First-principles data

## Zr2IrCu (Pmc21)
r²SCAN results
ε2^inter(0.5 eV): 91
ε2^inter(0.75 eV): 47
ε2^inter(1 eV): 37
ε2^inter(1.25 eV): 30
ε2^inter(1.5 eV): 28
ε2^inter(2 eV): 22

## PbAcAg2F8 (P-1)
r²SCAN results
average volume per atom: 16 Å3/atom

## C4H16I4N2O2Sn (No. 14)
r2SCAN+rVV10 results
me* along b: 0.20 m_e
electron effective mass along c: 0.20 m_e
me* (⊥ bc): 26 m_e

## Li6BeO4 (P63mc)
r2SCAN shifted to the HSE06 gap results
n(E ⊥ c) at 589 nm: 1.65
refractive index at 589 nm for light polarized along c: 1.64